With DFT-r2SCAN, we obtain for 2H-copper aluminum oxide a density of 5.14 g/cm³, an energy above competing phases of -30 meV/atom and a cohesive energy of 5.58 eV/atom. Experiment gives CuAlO2 (rhombohedral, R-3m) a density of 5.104 g/cm³ (X-ray).
With DFT-r2SCAN, we obtain for LiScHf2N4 (I-4m2) a density of 8.63 g/cm³, a cohesive energy of 6.51 eV/atom and a states at Fermi level of 0.05 per eV per atom.
With DFT-r2SCAN, we obtain for LiV3O6 (R-3) a density of 4.47 g/cm³, a cohesive energy of 5.88 eV/atom and a states at Fermi level of 0.352 per eV per atom.
Calculations on Cs2Li2GeO4 (P-1) with DFT-PBE yield a density of 4.38 g/cm³, an energy above competing phases of -23 meV/atom and a cohesive energy of 4.12 eV/atom.